First-principles data

crystal; case; functional; remark; log10 of the uptake rate on Mo(110) over that on SiO2 (250 °C)
clean Mo(110) compared with amorphous SiO2 with an OH density of 4.1 nm⁻²; "initial uptake of MoOCl4 after the inhibitor bis(dimethylamino)dimethylsilane (100 Pa; a full layer wherever it stays), precursor pressure at the surface 10 Pa"; transition-state theory on optB88-vdW//r2SCAN+rVV10 (no better than guessing on published processes); "r2SCAN+rVV10 missed its lab check on sticking probabilities; first steps on ideal surfaces, not a film's selectivity; one patch of a glass that a learned potential made; the slab has a lower form; this approach missed its lab check on selectivity; uptake on Mo(110) is rough"; 7.9